Simulation summary

Task: estimate the r2SCAN+rVV10 result for a single Au adatom on Cu(111) under 3% of biaxial compression (remark: this method missed its lab check on metal adatoms).
Answer: adsorption energy from the free atom (negative if bound) -3.379 eV

Q: What does DFT (PBEsol) give for a single Co adatom on the Ru_0.75Mo_0.25 top layer of Ru(0001) (remark: the same calculation in r2SCAN+rVV10 missed its lab check on metal adatoms; the added element's arrangement is assumed)?
A: The adsorption energy from the free atom (negative if bound) is -4.891 eV.

Q: What does r2SCAN+rVV10 give for a single B adatom on Mo(100) (remark: not checked against measurements; the slab's magnetism may be an artefact)?
A: The adsorption energy from the free atom (negative if bound) is -7.640 eV.

Q: What does DFT (PBEsol) give for Al adatom (single) on Al(111), top layer Al_3W in composition (remark: the same calculation in r2SCAN+rVV10 missed its lab check on metal adatoms; the added element's arrangement is assumed)?
A: The adsorption energy from the free atom (negative if bound) is -3.163 eV.